Relaxed structures from a DFT study of an ordered monolayer of the phosphonic acid C11H26NO3P (R-PO(OH)2 → RPO3H* + ½ H2, R = 11-aminoundecyl) on bare Cu(100)

They can include metastable forms, forms that only their symmetry keeps from distorting, and reference structures, such as a clean host or a free molecule. Many lattices were held, and may come from another functional. Learned potentials proposed many of the starting structures, and made any amorphous part.

A slab (22 C, 28 Cu, 50 H, 2 N, 6 O and 2 P atoms), relaxed in rev-vdW-DF2 with the first 14 atoms held:
110
Lattice="-7.5525 2.5175 0 -2.5175 -5.035 0 0 0 42" pbc="T T F"
Cu -3.776 -3.776 1
Cu -8.811 -1.259 1
Cu -6.294 -1.259 1
Cu -3.776 -1.259 1
Cu -1.259 -1.259 1
Cu -6.294 1.259 1
Cu -3.776 1.259 1
Cu -7.553 -2.517 2.78
Cu -5.035 -2.518 2.78
Cu -2.518 -2.518 2.78
Cu -7.553 0 2.78
Cu -5.035 0 2.78
Cu -2.518 0 2.78
Cu 0 0 2.78
Cu -3.79 -3.79 4.63
Cu -8.797 -1.27 4.619
Cu -1.249 -1.252 4.636
Cu -3.794 -1.245 4.636
Cu -6.285 -3.768 4.662
Cu -6.285 -1.244 4.664
Cu -6.3 1.246 4.664
Cu -2.525 -2.529 6.336
Cu -10.063 -2.518 6.446
Cu -7.494 -2.5 6.41
Cu -2.532 -0.016 6.449
Cu -4.999 -2.534 6.503
Cu -7.605 0.006 6.516
Cu -5.093 0.031 6.486
O -4.361 -2.419 8.428
O -9.95 -2.298 8.411
O -8.473 -0.146 8.495
O -4.993 0.083 8.611
O -7.402 -2.397 8.69
H -1.871 -1.301 8.708
O -2.578 -0.57 8.655
H -4.933 1.611 8.788
P -8.753 -1.573 9
P -4.073 -1.064 9.05
C -8.911 -1.59 10.798
H -6.308 1.266 10.81
H -4.408 -3.341 10.902
C -4.041 -1.207 10.867
H -0.367 -0.586 11.041
H -2.063 -3.313 11.096
H -7.924 -1.317 11.212
H -2.973 -1.217 11.156
H -5.833 -2.376 11.27
H -4.457 -0.272 11.284
C -6.86 2.079 11.322
C -4.743 -2.441 11.449
H -6.701 -0.218 12.815
C -6.676 1.944 12.832
C -4.448 -2.584 12.945
H -2.088 0.295 13.008
H -8.12 -2.97 13.077
H -3.349 -2.552 13.097
H -8.261 0.516 13.21
H -9.713 -2.261 13.35
C -7.17 0.609 13.385
H -4.845 -1.706 13.492
H -3.575 1.133 13.468
C -4.99 -3.868 13.574
H -6.99 -1.738 14.848
C -6.87 0.424 14.871
C -4.613 -4.018 15.049
H -5.775 0.481 15.028
H -3.51 -3.969 15.149
H -2.234 -1.144 15.088
H -8.494 -0.938 15.32
C -7.393 -0.894 15.442
H -7.298 1.269 15.443
H -5.002 -3.153 15.621
H -3.706 -0.319 15.61
C -2.6 -0.282 15.68
H -7.16 -3.255 16.894
C -7.033 -1.096 16.913
H -5.931 -1.057 17.025
C -2.183 -0.457 17.141
H -2.38 -2.614 17.161
H -1.077 -0.44 17.211
H -8.653 -2.452 17.392
C -7.55 -2.41 17.495
H -7.424 -0.248 17.507
H -3.82 -1.752 17.709
H -2.533 0.411 17.733
C -2.713 -1.748 17.766
H -4.683 0.251 18.89
C -7.166 -2.616 18.961
H -6.069 -2.519 19.071
H -2.575 -4.103 19.23
C -2.293 -1.951 19.222
H -1.186 -1.984 19.281
H -6.199 0.979 19.432
C -5.096 1.066 19.513
H -7.6 -1.8 19.57
H -3.986 -3.174 19.777
C -2.883 -3.222 19.829
H -2.613 -1.083 19.827
C -4.674 0.83 20.959
H -3.576 0.921 21.048
C -2.487 -3.44 21.284
H -0.354 -0.432 21.28
H -8.927 -0.957 21.357
H -6.058 -0.657 21.355
N -5.041 -0.53 21.382
H -5.112 1.63 21.599
N -3.145 -4.64 21.819
H -2.821 -2.572 21.879
H -4.745 -0.705 22.345
H -2.866 -4.812 22.788

A slab (11 C, 16 Cu, 25 H, 1 N, 3 O and 1 P atoms), relaxed in rev-vdW-DF2 with the first 8 atoms held:
57
Lattice="5.035 0 0 0 5.035 0 0 0 42" pbc="T T F"
Cu 1.259 1.259 1
Cu 3.776 1.259 1
Cu 1.259 3.776 1
Cu 3.776 3.776 1
Cu 0 0 2.78
Cu 2.518 0 2.78
Cu 0 2.518 2.78
Cu 2.518 2.518 2.78
Cu 3.788 1.252 4.619
Cu 1.248 3.77 4.649
Cu 3.787 3.781 4.632
Cu 1.243 1.269 4.664
Cu 2.579 0.04 6.362
Cu 2.425 2.55 6.46
Cu 4.985 2.458 6.451
Cu 0.096 5.001 6.545
O 3.614 2.618 8.109
O 0.133 4.593 8.666
H 1.743 4.533 9.022
P 3.93 3.783 9.072
O 2.712 4.803 9.157
H 2.335 1.885 10.447
H 4.889 2.237 10.568
C 4.143 3.042 10.704
C 2.826 2.47 11.246
H 4.577 3.789 11.392
H 2.147 3.302 11.509
H 1.203 0.451 12.168
H 3.71 0.737 12.181
C 3.029 1.563 12.46
C 1.719 0.984 12.992
H 1.044 1.811 13.289
H 3.542 2.121 13.268
H 0.052 3.991 13.915
H 2.565 4.23 13.871
C 1.909 0.034 14.174
C 0.597 4.514 14.727
H 4.978 0.318 15.033
H 2.452 0.561 14.983
H 3.973 2.469 15.617
H 1.444 2.722 15.599
C 0.785 3.558 15.906
C 4.502 2.994 16.437
H 3.837 3.826 16.736
H 1.316 4.076 16.728
H 2.856 0.911 17.281
H 0.319 1.211 17.323
C 4.677 2.036 17.616
C 3.351 1.456 18.106
H 2.67 2.283 18.387
H 0.152 2.572 18.441
H 4.222 4.737 19.022
C 3.508 0.503 19.286
N 2.221 4.906 19.617
H 1.516 0.587 19.813
H 3.957 1.062 20.139
H 2.301 4.331 20.459

A slab (11 C, 16 Cu, 25 H, 1 N, 3 O and 1 P atoms), relaxed in rev-vdW-DF2 with the first 8 atoms held:
57
Lattice="5.035 0 0 0 5.035 0 0 0 42" pbc="T T F"
Cu 1.259 1.259 1
Cu 3.776 1.259 1
Cu 1.259 3.776 1
Cu 3.776 3.776 1
Cu 0 0 2.78
Cu 2.518 0 2.78
Cu 0 2.518 2.78
Cu 2.518 2.518 2.78
Cu 1.253 1.27 4.63
Cu 3.783 1.271 4.619
Cu 1.265 3.768 4.648
Cu 3.767 3.764 4.661
Cu 4.997 0.057 6.367
Cu 2.569 2.481 6.446
Cu 0.027 2.609 6.532
Cu 2.491 4.953 6.452
O 2.421 1.128 8.093
O 0.426 2.637 8.676
H 0.5 4.233 8.986
O 0.223 0.172 9.085
P 1.242 1.396 9.054
H 3.24 3.206 10.156
C 1.955 1.534 10.704
H 2.705 0.724 10.752
C 2.622 2.88 11.013
H 1.839 3.645 11.164
H 1.173 1.304 11.448
H 4.651 4.56 11.89
H 4.306 2.041 12.058
C 3.499 2.768 12.262
C 4.11 4.085 12.733
H 3.303 4.787 13.017
H 2.907 2.33 13.09
H 0.86 3.237 13.617
H 1.109 0.717 13.665
C 0.025 3.898 13.918
C 0.586 0.169 14.474
H 4.529 3.357 14.727
H 4.786 0.825 14.788
H 2.38 4.349 15.331
H 2.641 1.817 15.357
C 1.548 5.008 15.646
C 2.117 1.287 16.177
H 1.288 1.954 16.481
H 1.035 4.474 16.47
H 4.205 2.927 17.013
H 3.901 0.429 17.057
C 3.079 1.108 17.352
C 3.663 2.433 17.841
H 2.84 3.115 18.127
H 2.544 0.6 18.18
H 0.387 1.558 18.745
C 4.623 2.272 19.015
N 0.224 3.558 19.344
H 4.544 4.266 19.54
H 4.068 1.823 19.871
H 0.799 3.477 20.186

A slab (11 C, 16 Cu, 25 H, 1 N, 3 O and 1 P atoms), relaxed in rev-vdW-DF2 with the first 8 atoms held:
57
Lattice="2.5175 5.035 0 -5.035 0 0 0 0 42" pbc="T T F"
Cu -3.776 1.259 1
Cu -1.259 1.259 1
Cu -1.259 3.776 1
Cu 1.259 3.776 1
Cu -2.518 0 2.78
Cu 0 0 2.78
Cu -2.518 2.518 2.78
Cu 0 2.518 2.78
Cu -3.772 1.267 4.632
Cu -1.261 3.769 4.628
Cu -1.269 1.247 4.666
Cu 1.259 3.781 4.667
Cu -5.005 0.003 6.446
Cu -0.043 2.487 6.412
Cu -2.459 0.012 6.461
Cu -2.57 2.52 6.481
O -1.089 4.952 8.192
O -0.101 2.606 8.646
O -2.574 2.924 8.753
H 0.88 2.852 8.801
P -1.266 3.664 9.011
H -3.804 1.131 10.479
C -0.972 4.049 10.756
H 0.13 4.047 10.856
C -4.024 0.366 11.243
H -0.091 0.332 11.346
H -1.344 3.207 11.367
H 1.343 2.884 12.316
H -2.274 0.785 12.423
C -3.373 0.762 12.57
C -3.821 2.12 13.107
H 0.128 2.093 13.33
H -1.04 5.017 13.334
H -1.968 2.597 14.109
H 1.614 4.674 14.107
C -3.049 2.555 14.353
C 1.548 3.91 14.907
H -3.15 1.784 15.141
H 0.478 3.861 15.19
H -1.595 4.428 15.817
H -0.548 1.445 15.872
C -2.662 4.367 16.111
C -0.585 0.683 16.675
H -2.712 3.6 16.907
H -1.649 0.62 16.977
H -3.72 1.225 17.549
H -0.13 3.271 17.608
C 0.254 1.156 17.863
C -0.197 2.51 18.411
H -4.807 0.398 18.669
H -1.263 2.466 18.701
H -3.34 2.98 19.346
H 0.288 5 19.354
C 0.615 2.982 19.612
N 0.133 4.291 20.077
H 0.496 2.262 20.441
H 0.659 4.597 20.899

A slab (11 C, 16 Cu, 25 H, 1 N, 3 O and 1 P atoms), relaxed in rev-vdW-DF2 with the first 8 atoms held:
57
Lattice="2.5175 5.035 0 -5.035 0 0 0 0 42" pbc="T T F"
Cu -3.776 1.259 1
Cu -1.259 1.259 1
Cu -1.259 3.776 1
Cu 1.259 3.776 1
Cu -2.518 0 2.78
Cu 0 0 2.78
Cu -2.518 2.518 2.78
Cu 0 2.518 2.78
Cu -3.797 1.265 4.647
Cu -1.267 3.776 4.634
Cu -1.236 1.256 4.657
Cu 1.269 3.778 4.654
Cu -2.491 0.013 6.382
Cu -2.544 2.475 6.41
Cu -5.018 0.012 6.527
Cu -0.027 2.547 6.485
O -0.152 3.084 8.475
O -1.984 4.945 8.49
O -2.571 2.466 8.801
H -3.541 2.745 8.848
P -1.47 3.627 9.054
H 0.609 4.861 10.591
C -1.244 3.738 10.841
H -3.268 0.795 11.148
H -0.869 2.746 11.151
H -2.232 3.874 11.318
C -0.266 4.843 11.269
H -0.524 0.811 12.506
C 0.204 4.645 12.712
H 0.712 3.663 12.791
C -1.371 0.703 13.214
H -1.898 1.678 13.207
H -0.675 4.579 13.384
H -4.08 1.647 14.393
C -0.82 0.43 14.614
H 2.225 4.49 14.614
C 0.128 1.517 15.119
H -0.404 2.489 15.144
H -1.661 0.314 15.325
H -2.55 2.438 16.261
H -3.79 0.25 16.473
C -4.322 1.222 16.5
C -3.369 2.308 16.996
H 1.134 3.279 17.029
H -0.11 1.091 17.228
H -0.982 3.221 18.103
H -2.255 1.039 18.354
C -2.771 2.019 18.373
C -1.802 3.105 18.836
H -2.339 4.073 18.868
H -3.592 1.932 19.11
H -0.697 1.844 20.199
C -1.199 2.831 20.207
N -0.19 3.85 20.539
H -0.603 4.785 20.473
H -2.024 2.764 20.949
H 0.139 3.741 21.501
